First-principles data

## silyl-transfer reaction HfI₄ + SiH₄ → Hf(SiH₃)I₃ + HI in the gas phase
transition-state theory with Eckart tunneling on ωB97M-V//ωB97X-D3(BJ) results
remark: not checked against measurements
log10 of the reaction efficiency k/k_coll at 100 °C in the high-pressure limit: -30.8
log10 of the reaction efficiency k/k_coll at 200 °C in the high-pressure limit: -24.9
log10 of the reaction efficiency k/k_coll at 300 °C in the high-pressure limit: -21.0
log10 of the reaction efficiency k/k_coll at 400 °C in the high-pressure limit: -18.2

## TiN(111), with a full layer of O in the places of the next N, and H on one O in three, reaction O-H* + HfCp(OMe)3 → O-Hf(C5H5)(OMe)2* + MeOH (with further changes of bonds; HfCp(OMe)3 = (cyclopentadienyl)trimethoxohafnium), 0.93 nm² cell, gas at 10 Pa
transition-state theory on r2SCAN+rVV10 results
remark: this method missed its lab check on sticking probabilities; an upper limit; no saddle was found
log10 of the reactive sticking coefficient at 250 °C: 0.0

## amorphous Al₂O₃ surface with an OH density of 7.2 nm⁻², reaction [C5H7O2]* + Ru(EtCp)2 → EtCp* + [C5H7O2]Ru(EtCp)* (Ru(EtCp)2 = bis(ethylcyclopentadienyl)ruthenium) at a full inhibitor layer of acetylacetone (enol) (bound by Hacac + OH* → C5H7O2* + H2O; 3.6 per nm²), 1.11 nm² surface unit cell, gas-phase pressure of 10 Pa
transition-state theory on rev-vdW-DF2//r2SCAN+rVV10 results
remark: not checked against measurements; a surface atom is drawn up, over an unknown barrier; from a constrained structure, not a true saddle; one patch of a glass that a learned potential made; the slab has a lower form; with estimated vibrations
log10 of the reactive sticking coefficient at 250 °C: -40.4

## gas-phase reaction Ru(chd)(CO)2 + SiH3OH → RuH(OSiH3)(chd)(CO)2, second reactant: a molecular model of a lone silanol, in its smallest model; surface modeled: silica; chd: 1,3-cyclohexadiene
transition-state theory with Eckart tunneling on ωB97M-V//ωB97X-D3(BJ) results
remark: not checked against measurements
log10 of the reaction efficiency k/k_coll at 100 °C in the high-pressure limit: -16.0
log10 of the reaction efficiency k/k_coll at 200 °C in the high-pressure limit: -14.0
log10 of the reaction efficiency k/k_coll at 300 °C in the high-pressure limit: -12.6
log10 of the reaction efficiency k/k_coll at 400 °C in the high-pressure limit: -11.6

## bare Mo(110), reaction MoCl5 → MoCl4* + Cl* at a full inhibitor layer of trimethoxy(phenyl)silane (bound by SiPh(OMe)3 → SiC9H13O3* + ½ H2; 1.3 per nm²), 1.54 nm² cell, gas at 10 Pa
transition-state theory on r2SCAN+rVV10 results
remark: not checked against measurements; an upper limit; with estimated vibrations
log10 of the reactive sticking coefficient at 400 °C: 0.0

## a-Si₃N₄ with 4.3 NH₂/nm² and 4.3 NH/nm², reaction N-H* + MoO2(acac)2 → N-MoO2(acac)* + Hacac (MoO2(acac)2 = bis(acetylacetonato)dioxomolybdenum) at a full inhibitor layer of acetylacetone (enol) (bound by Hacac + NH2* → C5H7O2* + NH3; 3.4 per nm²), 1.16 nm² surface unit cell, gas-phase pressure of 10 Pa
transition-state theory on rev-vdW-DF2//r2SCAN+rVV10 results
remark: not checked against measurements; from a constrained structure, not a true saddle; its edge-sharing tetrahedra may be unusually reactive; one patch of a glass that a learned potential made; the slab has a lower form; with estimated vibrations
log10 of the reactive sticking coefficient at 250 °C: -43.7

## bare C54-phase TiSi₂(001), reaction [C6H5N]H* + Hf(NMe2)4 → [C6H5N]Hf(NMe2)3* + HNMe2 (Hf(NMe2)4 = tetrakis(dimethylamido)hafnium) at a full inhibitor layer of aniline (bound by aniline → C6H6N* + H*; 4.5 per nm²), less one molecule per cell,, 1.57 nm² surface unit cell, gas-phase pressure of 10 Pa
transition-state theory on optB88-vdW//r2SCAN+rVV10 results
remark: not checked against measurements; other bonds change too; the slab has a lower form; with estimated vibrations
log10 of the reactive sticking coefficient at 250 °C: -18.8

## gas-phase reaction Al(CH3CH(CH3)O)(CH3)2 + SiCl(OSiH3)3 → Al(CH3)2Cl + Si(OSiH3)3(OCH(CH3)2), second reactant: a molecular model of a chloride; surface modeled: silica
transition-state theory with Eckart tunneling on ωB97M-V//ωB97X-D3(BJ) results
remark: not checked against measurements; overstated, as the saddle lies below the reactants
log10 of the reaction efficiency k/k_coll at 100 °C in the high-pressure limit: -5.4
log10 of the reaction efficiency k/k_coll at 200 °C in the high-pressure limit: -6.2
log10 of the reaction efficiency k/k_coll at 300 °C in the high-pressure limit: -6.6
log10 of the reaction efficiency k/k_coll at 400 °C in the high-pressure limit: -6.8

## gas-phase reaction Mo(CO)5 + Si(OH)(NH2)3 → MoH(OSi(NH2)3)(CO)5, second reactant: a molecular model of a silanol on nitride; surface modeled: silicon nitride
transition-state theory with Eckart tunneling on ωB97M-V//ωB97X-D3(BJ) results
remark: not checked against measurements; the pair has a much lower bound form, so the molecule may stay on the site instead
log10 of the reaction efficiency k/k_coll at 100 °C in the high-pressure limit: -16.5
log10 of the reaction efficiency k/k_coll at 200 °C in the high-pressure limit: -14.4
log10 of the reaction efficiency k/k_coll at 300 °C in the high-pressure limit: -12.9
log10 of the reaction efficiency k/k_coll at 400 °C in the high-pressure limit: -11.9

## silyl-transfer reaction TaF₅ + Si₂Cl₆ → Ta(SiCl₃)F₄ + SiCl₃F in the gas phase
transition-state theory with Eckart tunneling on ωB97M-V//ωB97X-D3(BJ) results
remark: not checked against measurements
log10 of the reaction efficiency k/k_coll at 100 °C in the high-pressure limit: -22.9
log10 of the reaction efficiency k/k_coll at 200 °C in the high-pressure limit: -19.3
log10 of the reaction efficiency k/k_coll at 300 °C in the high-pressure limit: -16.9
log10 of the reaction efficiency k/k_coll at 400 °C in the high-pressure limit: -15.2

## bare W(110), reaction [CH3S]* + MoCl5 → Cl* + [CH3S]MoCl4* at a full inhibitor layer of methanethiol (bound by MeSH → CH3S* + ½ H2; 8.1 per nm²), 1.48 nm² cell, gas at 10 Pa
transition-state theory on optB88-vdW//r2SCAN+rVV10 results
remark: not checked against measurements; a lower path may exist; each molecule is taken to wait as the bound ion; from a constrained structure, not a true saddle; with estimated vibrations
log10 of the reactive sticking coefficient at 400 °C: -13.6

## gas-phase ligand exchange via proton transfer Rh(CH₂CHCH₂)₃ + (CH₃)₃CNH₂ → Rh((CH₃)₃CNH)(CH₂CHCH₂)₂ + CH₃CHCH₂
transition-state theory with Eckart tunneling on ωB97M-V//ωB97X-D3(BJ) results
remark: this method missed its lab check on rates
log10 of the reaction efficiency k/k_coll at 100 °C in the high-pressure limit: -19.5
log10 of the reaction efficiency k/k_coll at 200 °C in the high-pressure limit: -16.9
log10 of the reaction efficiency k/k_coll at 300 °C in the high-pressure limit: -15.2
log10 of the reaction efficiency k/k_coll at 400 °C in the high-pressure limit: -14.0